Compound; Space group; Functional; Result; measured
MoNb3V; C2/m; r²SCAN; "magnitude of e²qQ/h at the Mo site 0.500 MHz; max. NQR freq. (Mo) 0.139 MHz"; -
Al2Ge2Sc; P-3m1; r²SCAN; "CIE L* 75; CIELAB a* 2; colour coordinate b* 0.00; C* (CIELAB color) 2"; -
MnO3Ti; R-3c; HSE; maximum absolute local magnetic moment on Mn (atomic-sphere integration) 4.12 Bohr magnetons; MnO3Ti (I, R-3): ordered moment 4.55 μB (for Mn, neutron diffraction)
MoRhV2; Cmcm; r²SCAN; "site-resolved magnetic moment (V) 0.57 Bohr magnetons; site-resolved magnetic moment (Mo) -0.32 Bohr magnetons; site-resolved magnetic moment (Rh) 0.08 Bohr magnetons"; -
Nb3S3Se; P6_3/m; r²SCAN; "CIE L* 71; CIELAB a* -4; colour coordinate b* 1; C* (CIELAB color) 4"; -
LiIrGe; P4/nmm; r²SCAN; mean atomic volume 16.8 A^3/atom; -
SrCaInGa; F-43m; r²SCAN; "Re ε_r at 633 nm wavelength -11; imaginary part of the dielectric constant at a wavelength of 633 nm 9.3"; -
Rh2Sr3; Cmmm; r²SCAN; E_form -0.19 eV/atom; -
AuInGa3; P21/m; r²SCAN; "Re ε_r at 633 nm wavelength -31; imaginary part of the dielectric constant at a wavelength of 633 nm 28"; -
TaWMo2; Imm2; r²SCAN; "interband ε_2 at 3 eV 24; interband ε_2 at 5 eV 21"; -
Ca3CuNi; P2_1/m; r²SCAN; ρλ along the worst axis 36.4 ×10⁻¹⁶ Ω m²; -
AlPRu2; P4/mmm; r²SCAN; E_form -0.60 eV/atom; -